DFT results

Compound, Symmetry, Case, Functional, Remark, Result, experimental value
ordered Hf0.75Ti0.25C(100), Pm-3m, -, r2SCAN meta-GGA, -, surface energy per unit area 1.80 J m-2, -
NiTaO4, I41md, -, r2SCAN meta-GGA, -, flatness of the minimum-surface-energy crystal shape 1; weighted surface energy γ̄ (Wulff shape) 1.05 J m-2, -
CoNiSi, Pnma, -, r2SCAN meta-GGA, -, formation energy -0.42 eV atom⁻¹, -
La4Co2Sn5, Amm2, -, r2SCAN meta-GGA, -, calculated density 6.68 g/cc; decomposition energy (negative if stable) 170 meV atom⁻¹; cohesive energy per atom 4.32 eV atom⁻¹; density of states at the Fermi level 0.59 per eV per atom, -
CuAlTeS(110), I212121, -, r2SCAN meta-GGA, -, surface energy per unit area 0.40 J m-2, -
Fe3O4, Cmcm, -, r2SCAN+U, -, total magnetic moment per atom 0.00 μB per atom, "Fe3O4 (magnetite): saturation moment per atom 0.586 μB (saturation moment per formula unit, 0 K)"
Au2GaBO4, I-4, -, r2SCAN meta-GGA, -, calculated density 9.73 g/cc; decomposition energy (negative if stable) 370 meV atom⁻¹; cohesive energy per atom 4.53 eV atom⁻¹; density of states at the Fermi level 0.16 per eV per atom, -
Ho2Sn2O7 pyrochlore, -, -, r2SCAN meta-GGA, -, shear modulus 104 GPa; E-modulus 262 GPa, -
Ba3GaN3, P63/m, -, r2SCAN+rVV10, -, calculated density 5.54 g/cc; decomposition energy (negative if stable) -4 meV atom⁻¹; cohesive energy per atom 4.20 eV atom⁻¹, -
L12 MnNi3, -, -, r2SCAN+rVV10, -, shear modulus 104 GPa; E-modulus 265 GPa, -
Fe6AlGe, P4/mmm, -, r2SCAN meta-GGA, -, surface energy of the most stable facet and termination 1.68 J m-2; electron work function for the energetically most favorable surface orientation and termination 4.22 eV, -
Cd3In2Se6, R3, -, r2SCAN meta-GGA, -, formation energy -0.73 eV atom⁻¹, -
Pb16Ti15RuO48, I4mm, -, r2SCAN meta-GGA, -, calculated density 7.82 g/cc; decomposition energy (negative if stable) 10 meV atom⁻¹; cohesive energy per atom 5.68 eV atom⁻¹, -
La3Pd4Ga4, Immm, -, r2SCAN meta-GGA, -, total magnetic moment per atom 0.00 μB per atom, -
WO3, P4/nmm, -, G0W0 with spin-orbit coupling, -, computed VBM–CBM gap 1.68 eV, WO3 (P21/c): band gap 2.62 eV
Rh2NbIn(213), I4/mmm, -, r2SCAN+rVV10, -, work function 4.12 eV, -
Rb2Ti2O5, C2/m, -, r2SCAN meta-GGA, -, calculated density 3.85 g/cc; decomposition energy (negative if stable) -12 meV atom⁻¹; cohesive energy per atom 5.69 eV atom⁻¹, -
Tb32BePo31, Pm-3m, -, r2SCAN+rVV10, 4f moments left out, total magnetic moment per atom 0.00 μB per atom, -
Ti32C24ON8, Cm, NSP calculation, r2SCAN meta-GGA, -, calculated density 5.03 g/cc; cohesive energy per atom 6.99 eV atom⁻¹; density of states at the Fermi level 0.246 per eV per atom, -
Ca3MgTe4, P4/mmm, -, G0W0 from r2SCAN (with r2SCAN's spin-orbit coupling added), -, computed lowest direct energy gap at the G0W0 level including spin–orbit interaction 2.71 eV; computed energy difference between the lowest direct and fundamental quasiparticle gaps (G₀W₀ including spin–orbit coupling) 0.18 eV, -
PdSnS, P213, -, r2SCAN meta-GGA, -, volume per atom 19.6 Å3/atom, -
rhombohedral BiAlO3, R3c, -, rev-vdW-DF2, -, formation energy -2.26 eV atom⁻¹, -
YRhGe2(103), Immm, -, r2SCAN meta-GGA, -, surface energy per unit area 1.23 J m-2, -
Ca3LaO4, C2/m, -, r2SCAN meta-GGA, -, calculated density 4.56 g/cc; decomposition energy (negative if stable) 91 meV atom⁻¹; cohesive energy per atom 5.78 eV atom⁻¹; density of states at the Fermi level 0.21 per eV per atom, -